First-principles data

* trigonal V2Cr2GaSnC2 (space group P3m1), (1,1) superlattice: PET-OMat-S (machine-learned potential) average volume per atom 12.5 Å3/atom
* SrGa3Al (space group I4mm): GGA-PBEsol average volume per atom 21.1 Å3/atom